hexagonal Al3 La3 Rh1 Sn2 [P-62m, no. 189]; DFT-r2SCAN; N(E) within ~0.2 eV of EF: 0.370 states/eV per atom